DFT results

Boltzmann equation in PET-MAD, on a structure that the potential relaxed and DFT didn't predicts that GaSiO3 in P-31m (temperature: 300, grain: 20) has an average phonon thermal conductivity at 300 K from Boltzmann transport with an ML potential of 35.28 W m-1 K-1, a lattice thermal conductivity along the most conductive direction at 300 K from the Boltzmann transport equation with a machine-learned potential of 41.14 W m-1 K-1, a lattice thermal conductivity along the least conductive direction at 300 K (BTE, machine-learned potential) of 23.58 W m-1 K-1, a κL,max/κL,min at 300 K (MLIP, BTE) of 1.74, an average isotopically pure lattice thermal conductivity at 300 K (BTE, machine-learning potential) of 35.70 W m-1 K-1 and an average phonon linewidth-to-frequency ratio at 300 K from the Boltzmann transport equation with a machine-learned interatomic potential of 0.84 %.
r2SCAN+rVV10 predicts that AgGaSnSe4 in I-4 has a volume of 26.7 Å3/atom.
DFT (r2SCAN) gives Pb11Ta5O26 in C2/m a ρ_calc of 9.56 g/cm3, a signed distance to the hull of all other phases (positive above) of 29 meV per atom, a cohesive energy of 5.46 eV/atom and a total DOS at the Fermi energy of 0.02 per eV per atom.
DFT (r2SCAN) gives TlY3O6 in R-3 a phonon thermal conductivity κph in the direction where it is highest, from the Boltzmann equation with r2SCAN at 300 K of 7.26 W m-1 K-1.
DFT (r2SCAN) predicts that Gd2Co2Zn in Immm has an E_form of -0.14 eV/atom.
Boltzmann equation in r2SCAN+rVV10 predicts that RhSnS in P21/c has a ratio of coherence conductivity κc to total lattice thermal conductivity κL at 300 K (BTE with the r2SCAN functional) of 0.60 %, a ratio of κL in the most conductive direction to that in the least conductive at 300 K (Boltzmann transport, r²SCAN) of 1.12, a lowest directional κL at 300 K (r2SCAN, phonon BTE) of 14.90 W m-1 K-1, a mean relative spectral width of the phonon modes at 300 K from Boltzmann transport theory at the r²SCAN level of 0.62 % and a mean κ_lat at T = 300 K obtained by solving the phonon Boltzmann equation with r2SCAN force constants of 15.65 W m-1 K-1.
r2SCAN+rVV10 predicts that Hf3GaN in Cmcm has an intermediate-to-maximum principal plasma frequency ratio of 0.60, a solar absorptivity of a planar surface of 48 %, a daylight transmittance at a film thickness of 10 nm of 27 %, a plasmonic quality factor −ε1/ε2 at 1550 nm of 0.56, a power reflection coefficient at 1550 nm of 67 % and an absolute reflectance anisotropy between polarizations at 1550 nm of 31 points.
r2SCAN, with independent particles gives Fe5Co4Ge in R-3m an optical constant k of the film at 365 nm of 3.03 and a n_film(365 nm) of 2.44.
DFT (r2SCAN) gives Hf2Ti3N4 in P-3m1 a modulus of rigidity (G) of 143 GPa and a Young's modulus E of 358 GPa.
r2SCAN+rVV10 gives ZnGeO3 ilmenite a B0 of 203 GPa.
Boltzmann equation in r2SCAN, with Ge's mass set to 118.7 gives Ca2Ge3O8 in C2/m (temperature: 300, mass of: Ge, mass: 118.7) an average lattice thermal conductivity at 300 K (BTE, r2SCAN) with the atomic mass of one element changed of 6.96 W m-1 K-1, a phonon thermal conductivity κph in the highest-κ direction at 300 K, from the Boltzmann equation with r2SCAN and a modified mass for one element of 9.11 W m-1 K-1, a smallest principal component of the lattice thermal conductivity tensor at 300 K from the Boltzmann transport equation with r²SCAN and a modified mass for one element of 5.70 W m-1 K-1, a ratio of maximum to minimum directional lattice thermal conductivity at 300 K from the Boltzmann transport equation with r2SCAN and an altered atomic mass for one element of 1.60, an isotopically pure average lattice thermal conductivity at 300 K (r2SCAN, BTE, one element's mass changed) of 7.05 W m-1 K-1 and a mean phonon Γ/ω at 300 K (r2SCAN BTE, atomic mass of one species altered) of 2.57 %.
HSE06 with spin-orbit coupling where it matters, at 300 K predicts that 2H-WS2 in P63/mmc has a HSE06 electron DOS mass of 1.82 m₀.
DFT-PBEsol gives Zr4In2N in I41/amd a total magnetic moment per atom of 0.00 μ_B/atom.
DFT (r2SCAN) predicts that Ta4CoC2 in P63/mmc has a modulus of rigidity (G) of 112 GPa and a Young's modulus E of 291 GPa.
hybrid DFT (HSE06) gives PdTeCl2 in P-1 a theoretical band-gap energy of 1.52 eV.
DFT (r2SCAN) predicts that Sc6Se5 in R3m (remark: the magnetic order is undecided) has a highest magnetic moment on any atom of 0.15 μ_B, a spontaneous magnetization of 0.02 T, a magnitude of the spin polarization at the Fermi level of 2 % and a lowest energy among non-FM spin configurations, referenced to FM of 0.0 meV per magnetic atom.
DFT (r2SCAN) gives BaSe2S in P-421m a ρ_calc of 4.82 g/cm3, a signed distance to the hull of all other phases (positive above) of 47 meV per atom and a cohesive energy of 3.72 eV/atom.
r2SCAN, with independent particles gives D022 TiAl3 an optical constant k of the film at 193 nm of 3.15, a n_film(193 nm) of 0.78 and a layer thickness d (OD = 3, λ = 193 nm) of 35 nm.
DFT (r2SCAN) predicts that Y2Se in R-3m has a theoretical band-gap energy of 0.00 eV.
DFT (r2SCAN) gives NbCuSi in P4/nmm a volume of 13.9 Å3/atom.
Boltzmann equation in r2SCAN gives Al4CO4 in Cmc21 a ratio of coherence conductivity κc to total lattice thermal conductivity κL at 300 K (BTE with the r2SCAN functional) of 1.00 %, a ratio of κL in the most conductive direction to that in the least conductive at 300 K (Boltzmann transport, r²SCAN) of 1.61, a lowest directional κL at 300 K (r2SCAN, phonon BTE) of 37.10 W m-1 K-1, a mean relative spectral width of the phonon modes at 300 K from Boltzmann transport theory at the r²SCAN level of 0.40 % and a r2SCAN direction-averaged lattice thermal conductivity κL at 300 K of 47.73 W m-1 K-1.
r2SCAN+rVV10 gives MgGa2H2F6 in C2/m a ρ_calc of 3.82 g/cm3, a signed distance to the hull of all other phases (positive above) of 106 meV per atom and a cohesive energy of 3.98 eV/atom.
r2SCAN+rVV10 predicts that Pb7Bi4Se13 in C2/m has a ρ_calc of 7.87 g/cm3, a signed distance to the hull of all other phases (positive above) of 6 meV per atom and a cohesive energy of 3.36 eV/atom. Experimentally, it has a density of 8.06 g/cm³ (monoclinic, single crystal, 100 K, calculated from X-ray cell, X-ray diffraction).
DFT (r2SCAN) predicts that ReIr in P-6m2 has a volume of 14.3 Å3/atom.
DFT (r2SCAN) predicts that Cs2Mg3SnP4 in Ibam has a volume of 28.4 Å3/atom.
r2SCAN with independent particles and HSE06's gap, where absorption reaches 1 per μm predicts that spinel ZnIn2O4 in Fd-3m (gap: HSE06, wavelength: 589, thickness: 500) (remark: 0.50 eV above the gap) has an E(α = 1 μm⁻¹) of 3.59 eV.
DFT (r2SCAN) gives ScMoSi in P4/nmm a charge-current spin polarization Pj (majority spin positive) of -4 %, a minimum plasma frequency over all directions of 3.34 eV, an ωp (maximum over directions) of 4.58 eV, a resistivity × mean free path (ρλ) of 13.7 10⁻¹⁶ Ω m², a best-axis resistivity scaling figure of merit ρ0 × λ of 11.9 10⁻¹⁶ Ω m² and a resistivity–mean free path product along the least favorable axis of 19.3 10⁻¹⁶ Ω m².
r2SCAN+rVV10 gives the (310) surface of PbAl2Te4 in P4/nbm a specific surface energy of 0.32 J m-2.
r2SCAN's bands fitted to HSE06's (with spin-orbit coupling) gives BiGa2S4 in P4/nnc a HSE06+SOC band gap of the bands used of 2.46 eV.
hybrid DFT (HSE06) predicts that MgMoN2 in P63/mmc has an E_form of -0.94 eV/atom.
DFT (r2SCAN) gives Ti9O2N4 in P-3c1 an E_form of -1.85 eV/atom.
r2SCAN, from the optical spectrum gives Zr2Ni in I4/mmm an intraband plasma frequency of 3.93 eV.